According to AM05, SnPt5 [C2/m] has a ΔEf of -0.2 eV atom⁻¹.

At the PET-OMat-S+D3(BJ) (machine-learned potential) level, Hg4BeSe5 [I-4] shows a ΔEf of -0.3 eV atom⁻¹.

At the r2SCAN meta-GGA level, MnCd2O3 [P63mc] (remark: not the ground state) shows a ΔEf of -1.4 eV atom⁻¹.

According to r²SCAN+SOC, Ag3LiPd4Zr4 [Imm2] (remark: doubtful: it includes the strain energy of another functional's geometry) has a ΔEf of -0.4 eV atom⁻¹.

According to SevenNet-0 (machine-learned potential), MgZrPd2 [Fm-3m] has a ΔEf of -0.7 eV atom⁻¹.

According to HSE06 hybrid DFT, Cd2PdCuP2 [P-6m2] has a ΔEf of -0.1 eV atom⁻¹.

At the HSE06 hybrid DFT level, ScIrPtSn [I-4m2] shows a ΔEf of -1.0 eV atom⁻¹.

At the r²SCAN+D3(BJ) level, SnSc4O8 [C2/m] (remark: doubtful: it includes the strain energy of another functional's geometry) shows a ΔEf of -3.3 eV atom⁻¹.

According to DFT-LDA, ordered Sn0.9Si0.1 [R3m] has a ΔEf of 0.1 eV atom⁻¹.

At the DFT-LDA level, AuCaSi [Pmma] (remark: doubtful: it includes the strain energy of another functional's geometry) shows a ΔEf of -0.6 eV atom⁻¹.

According to r2SCAN meta-GGA, AlAg6Mg [P4/mmm] has a ΔEf of -0.1 eV atom⁻¹.

At the r2SCAN meta-GGA level, Al4Pt4RhIr [C2/m] shows a ΔEf of -0.9 eV atom⁻¹.

At the RPA@r²SCAN level, CoHf2 [I4/mcm] shows a ΔEf of -0.2 eV atom⁻¹.

According to HSE06 hybrid DFT, Pt2NiCuAl2 [R3m] has a ΔEf of -0.5 eV atom⁻¹.

According to PET-OMat-S (machine-learned potential), PtBa2H4 [I4/mmm] has a ΔEf of -0.6 eV atom⁻¹.

At the r²SCAN+D3(BJ) level, ordered Mg0.5Zn0.5SnO3 [Imm2] (remark: doubtful: it includes the strain energy of another functional's geometry) shows a ΔEf of -1.8 eV atom⁻¹.

According to PET-OMat-S (machine-learned potential), HgZr2ScN [P4/mmm] has a ΔEf of -1.0 eV atom⁻¹.

At the GGA-PBEsol level, GaSn3C3N [Pm] shows a ΔEf of 0.5 eV atom⁻¹.

According to HSE06 hybrid DFT, Pd2Mg3Ca2 [C2/m] has a ΔEf of -0.6 eV atom⁻¹.

At the SevenNet-l3i5 (machine-learned potential) level, Mo2Si [I4/mcm] shows a ΔEf of -0.4 eV atom⁻¹.

At the rSCAN level, AlAsSnSe [P3m1] (remark: doubtful: it includes the strain energy of another functional's geometry) shows a ΔEf of -0.4 eV atom⁻¹.

According to DFT-LDA, ScTiAu4Al2 [P4/mmm] has a ΔEf of -0.7 eV atom⁻¹.

At the r2SCAN meta-GGA level, Bi2CuAgS2Te2 [C2] shows a ΔEf of -0.2 eV atom⁻¹.

According to GGA-PBEsol, ordered Al3.5Ga0.5CO4 [Cm] has a ΔEf of -2.2 eV atom⁻¹.